Calculated properties

Calculations on an intermediate of the gas-phase ligand exchange Co(CH2CHCH2)(CO)3 + AlH3 → CoH(CO)3 + AlH2(CH2CHCH2) (singlet, with both the old and the new bonds, off the path) with r2SCAN-D4//ωB97X-D3(BJ) (ωB97X-V for some structures) (remark: not checked against measurements) yield an enthalpy at 298 K relative to the separated reactants of -60.5 kJ/mol.

With PW6B95-D3(BJ)//ωB97X-D3(BJ), we obtain for the entrance-channel complex of the gas-phase HN(CH3)2 + c-(OSiH2OSiH2OSiH2OSiH2) → CH3N(CH3)SiH2OSiH2OSiH2OSiH2OH reaction (singlet; second reactant: a molecular model of a siloxane ring of four Si; surface modeled: silica) (remark: not checked against measurements) an enthalpy at 298 K relative to the separated reactants of -27.4 kJ/mol.

Calculations on the reactant complex of the gas-phase reaction HCl + Si(NH2)3 → H + SiCl(NH2)3 (doublet; second reactant: a molecular model of a K centre, which is a threefold Si with an unpaired electron; surface modeled: silicon nitride) with PBE0-D3(BJ)//ωB97X-D3(BJ) (remark: not checked against measurements) yield an enthalpy at 298 K relative to the separated reactants of -38.4 kJ/mol.

With r2SCAN-D4//ωB97X-D3(BJ), we obtain for an intermediate of the gas-phase ligand exchange Pt(MeCp)(CH3)3 + AlH3 → PtH(CH3)3 + AlH2(MeCp) (singlet, with both the old and the new bonds) (remark: not checked against measurements) an enthalpy at 298 K relative to the separated reactants of -146.1 kJ/mol.